Computed values

When Sc$_2$Se$_3$ (#148) is calculated with WC (remark: doubtful: it includes the strain energy of another functional's geometry), the formation energy is -1.7 eV atom⁻¹. We ran r2SCAN meta-GGA on PtPdSb$_4$ (#74) and found that its formation energy is -0.2 eV atom⁻¹. When Mo$_4$Co$_2$NiPt (#25) is calculated with r2SCAN meta-GGA, the formation energy is 0.0 eV atom⁻¹. We ran WC on ScSe$_4$ (#124) and found that its formation energy is -0.8 eV atom⁻¹. We ran r2SCAN+rVV10+SOC on MgHg2ZnTe4 (P-4m2) and found that its formation energy is -0.5 eV atom⁻¹. We ran AM05 on Sc2AsSb (P4/mmm) and found that its formation energy is -1.1 eV atom⁻¹. When CaMg$_2$Ir (#63) is calculated with HSE06 hybrid DFT (remark: doubtful: it includes the strain energy of another functional's geometry), the formation energy is -0.4 eV atom⁻¹. When Zr$_2$Pt$_3$ (#139) is calculated with DFT (PBEsol), the formation energy is -1.1 eV atom⁻¹.